At the r²SCAN-D4/SMD//B3LYP-D4 with 12 explicit outer waters level, the exchange reaction C2H4O2 + [AsO2(OH)2]⁻ ⇌ H2O + [AsO2(C2H3O2)(OH)]⁻ in aq. solution (ligand, in any protonation state: acetate) (remark: not checked against measurements, and ωB97M-V/SMD's mean absolute error on binding constants is 1.8 log units; a species may have a lower form) shows a decimal logarithm of the equilibrium constant K at 25 °C of -5.2. At the rev-vdW-DF2 level, an antiparallel bilayer of PtSe2 on HfSe2 in AbC CbA stacking (anion positions in capital letters, lowest plane first, strained to remove the lattice mismatch) (remark: not checked against measurements; sensitive to the choice of valence shells) shows a stacking energy ΔE_stack relative to the AbC AcB registry of 87.60 meV per unit cell and a vdW gap d_vdW (atomic plane to atomic plane) of 3.647 Å. At the PBEsol ΔSCF on r²SCAN+rVV10 geometries level, a Si atom (bonded to 4 F, and to 2 O of the surface) of intact adsorbed SiF4 on bare a-InGaZnO4 surface (adsorbed at a surface density of 0.86 × 10¹⁴ per cm²) (remark: its lab check passed, but had no case like this; one small patch, and a learned potential made the glass) shows a BE(Si 2p3/2) relative to E_vac of the surface prior to adsorption (single-line experimental calibration) of 108.93 eV. According to HISS, chromium incorporated on the indium sublattice in cubic In2O3 (on In bonded to 6 O at 2.19 Å on average, magnetization 2 μB per cell at charge +1 and 3 μB per cell at charge 0, not the lowest-energy form at charge 0) (remark: such values missed their lab check) has a classical (Franck-Condon) emission energy for radiative electron capture at charge +1 of 0.70 eV and an optical ionization energy (vertical) for electron detrapping from charge 0 of 3.12 eV. According to RPBE//rev-vdW-DF2, CH3OH on Ru(0001) in the presence of preadsorbed EtCp (1.3 ligands/nm²) (lateral cell area: 1.59 nm²) (remark: the same calculation in rev-vdW-DF2 missed its lab check on clean surfaces) has a ΔE_ads (negative for stable adsorption) of -0.02 eV. According to ωB97M-V//r²SCAN+rVV10, the reaction O-[C3H9Si]* + Ru(EtCp)2 → O-Ru(EtCp)* + [C3H9Si]EtCp (Ru(EtCp)2 = bis(ethylcyclopentadienyl)ruthenium) at a full inhibitor layer of (dimethylamino)trimethylsilane (bound by SiMe3(NMe2) + H* → SiC3H9* + C2H7N; 3.0 per nm²) on hydroxylated monoclinic ZrO2(-111) facet bearing 4.5 bridging OH groups per square nanometer (slab cell with a surface area of 1.33 nm²) (remark: not checked against measurements; from a constrained structure, not a true saddle) has a ΔE‡ relative to the separated reactants of 6.12 eV and a reaction barrier from the adsorbed state of 6.81 eV. At the PBEsol on HSE06 geometries level, a nitrogen interstitial neighboring fluorine incorporated on the carbon sublattice in 4H-SiC (4H polytype, charge +1, spin 1/2, on the hexagonal site of C, about Cs symmetry, nucleus: C with 4 Si at 1.87 to 1.90 Å, 2.53 Å from the atom with the most spin) (remark: a lower, rearranged state exists) shows an isotropic ¹³C hyperfine coupling constant of 25.2 MHz, an axial component b of the carbon-13 hyperfine tensor (A∥ = a + 2b) of 10.2 MHz and a Voronoi spin population of the atom of 0.095 electrons. At the r²SCAN+rVV10 level, the band of the rock of CH3 bonded to N (mixed with the rock of CH3 bonded to C; the lower in wavenumber of 2 such; 2 modes per cell) at the reacting site after the step Si-H* + Hf(NEtMe)4 → Si-NEtMe* + HfH(NEtMe)3 on Si(100)-(2×1) with the dangling bond of each dimer atom saturated by H (A_cell = 1.2 nm²) (remark: the product may have lower forms) shows a position of the band's lowest-lying mode in the harmonic approximation of 1106 cm^-1 and a maximum harmonic wavenumber among the band's modes of 1139 cm^-1. At the LDA level, rock salt GaN with Dy on 16.7% of the cation sites (stress-free, one quasi-random Ga40Dy8N48 cell) (remark: not checked against measurements) shows a unit-cell parameter a of 4.390 Å. According to PBEsol, rutile TiO2 with 2 La_Ti and 1 V_O per 8-f.u. cell (lowest-energy configuration found, (110) film epitaxially strained to SnO2, space group P1, ideal rutile axes with a ≤ b, single domain at 0 K and constant strain) (remark: the same calculation in r2SCAN+rVV10 missed its lab check; the rutile cell is probably only metastable; the rutile cell is partly reconstructed; functionals disagree on how polar it is; for one orientation of the dopants; r2SCAN+rVV10 missed a lab check of how strain shifts anatase's soft mode; undoped rutile TiO2 comes out much too soft) has an induced out-of-plane polarisation at a field of 1 MV/cm, in the softer sense of 1.26 μC/cm2 and a capacitive energy density at 1 MV/cm (E ⊥ film plane, softer bias direction) of 0.63 J/cm³. At the harmonic transition-state theory on rev-vdW-DF2 level, the dissociation of adsorbed BCl into adsorbed B and Cl on Rh(111) (remark: this method missed its lab check on barriers) shows a log10(kf/s⁻¹) at 200 °C of 1.4, a log10(kf/s⁻¹) at 300 °C of 3.3, a log10(kf/s⁻¹) at 400 °C of 4.6 and a log10 of the reverse rate constant in s⁻¹ at 300 °C, per site at unit coverages of 6.0. At the r²SCAN+rVV10 level, the reaction O-H* + SiH4 → O-SiH3* + H2 (first ligand exchange) on amorphous SiO2 with 4.1×10¹⁴ OH/cm² (lateral cell area of 1.45 nm²) (remark: one patch of a glass that a learned potential made) shows a net charge of the reacting Si atom from Bader analysis of the transition state of 2.89 e. At the RPBE on r²SCAN geometries level, Au substituting for W in amorphous W4N (sample mean, one value per site) (remark: not checked against measurements; a learned potential made the glass; only 2 sites gave a value; sites were chosen for an easy hop of the host's atom) shows a defect-pair binding energy with a neighbouring V_W (positive: attractive, negative: repulsive) of 0.47 eV, an energy barrier for hopping into an adjacent W vacancy of 0.44 eV and a ΔEa vs W self-diffusion, vacancy hop (barrier difference − binding) of -0.91 eV. According to r²SCAN, an ordered substitutional alloy with Sn occupying 1/16 of the C sites in C (space group Fd-3m) (charge-neutral C15Sn cell with F-43m symmetry, under [111] uniaxial tensile stress, remaining stresses zero) has a true stress at 6.2% elongation of 15.6 GPa and a true stress at 7.5% elongation of 12.5 GPa. According to ωB97M(2)//PBE0-D3(BJ), the gas-phase reaction LaCp2(CF3) → LaCp2 + CF3 (remark: not checked against measurements) has a reaction enthalpy for bond cleavage at 298 K of 341.7 kJ/mol. According to r²SCAN+rVV10, NiAl(110) + 1.1 F/nm² (adsorbed on the bare surface) (A = 0.92 nm² per surface cell) (remark: from a provisional projection) has a mean ICOHP for F-Al pairs where the added F binds to 1 Al of -6.78 eV and an avg. F-Al bond order from ICOBI, added F on 1 Al of 0.56. At the HSE06 on r²SCAN geometries level, an H atom (neighbours Zn at 1.78 Å (which has 3 O), In at 1.91 Å (4 O); nearest O at 2.67 and 2.74 Å) at an O vacancy holding one H (charge +1; as H on metal; the missing O was bonded to 1 In and 3 Zn; nearest metals In at 2.0 Å, Zn at 2.1 Å, Zn at 2.2 Å, Zn at 2.7 Å and Zn at 3.2 Å) in amorphous In-Ga-Zn oxide (In:Ga:Zn = 3:1:1) (remark: such values missed their lab check, which had only other elements; a learned potential made the glass) shows a ²H quadrupolar coupling constant (C_Q) of 0.063 MHz and an EFG asymmetry parameter η of 0.11. At the transition-state theory on optB88-vdW//r²SCAN+rVV10 level, the reaction N-H* + Mo(NMe2)4 → N-Mo(NMe2)3* + HNMe2 (Mo(NMe2)4 = tetrakis(dimethylamido)molybdenum) at a full inhibitor layer of acetic acid (bound by AcOH + NH2* → C2H3O2* + NH3; 4.3 per nm²), less one molecule per cell, on a-Si3N4 surface bearing 4.3 NH2 groups and 4.3 NH groups per nm² (10 Pa gas pressure, 1.16 nm² cell) (remark: not checked against measurements; its edge-sharing tetrahedra may be unusually reactive; its electronic state is in doubt; one patch of a glass that a learned potential made; the slab has a lower form; with estimated vibrations) shows a log kb (base 10, backward reaction, s⁻¹) at 250 °C of 2.2. According to B2GP-PLYP-D3(BJ)//ωB97X-D3(BJ), dissociative electron capture by gaseous SiHBr2I to give SiBr2I + H⁻ (remark: not checked against measurements) has an Eth (thermochemical, 0 K) of 3.04 eV. According to r²SCAN+rVV10, P42/nmc tetragonal ZrO2, Cd on 3.12% of cation sites, compensating O vacancies on 1.56% of O sites (cell and ions relaxed to zero stress, single Zr31CdO63 SQS cell) (remark: not checked against measurements) has a shortest edge length of the pseudo-cubic unit cell of 5.089 Å, a middle pseudocubic lattice parameter of 5.089 Å and a largest of the three pseudocubic cell lengths of 5.194 Å. At the PBE0-D3(BJ) level, gaseous Ge(SiH3)4 shows a permanent dipole moment of 0.00 D, a highest occupied molecular orbital eigenvalue, ε_HOMO of -7.87 eV, a calculated HOMO–LUMO gap of 7.40 eV, a zero-point vibrational energy of 261.4 kJ/mol, a S⦵(298 K) of 455 J/(mol K) and a strongest infrared absorption peak, harmonic wavenumber of 851 cm^-1. According to ωB97M-V//ωB97X-D3(BJ), the CH + CH dissociation channel of the isolated C2H2 molecule (parent molecule: acetylene) (remark: not checked against measurements) has a bond dissociation energy D_0 of 9.81 eV. At the transition-state theory on optB88-vdW//r²SCAN+rVV10 level, the reaction RuO4 → RuO3* + O* at a full inhibitor layer of 1,2,4-triazole (bound by triazole → C2H2N3* + ½ H2; 5.4 per nm²) on bare Cu(111) slab (10 Pa gas pressure, 1.48 nm² cell) (remark: not checked against measurements; from a constrained structure, not a true saddle; the inhibitors move aside, over an unknown barrier; the rate leaves out the wait in a deeper state, so may be far too fast; the top may be a constrained point on the way into the layer; with estimated vibrations) shows a log10[k(250 °C)/s⁻¹] for the adsorbed precursor state reacting of 8.0. According to r²SCAN+rVV10, wurtzite-structure GaN with 33.3% of its cation sites occupied by In (film orientation (0001), +3% biaxial strain, Ga32In16N48 simulation cell, one quasi-random structure) has an effective coordination number around Ga of 4.0, an average bond length of Ga of 1.989 Å, an effective coordination number around In of 4.0, an average bond length of In of 2.160 Å, an effective coordination number around N of 3.8 and an average bond length of N of 2.028 Å.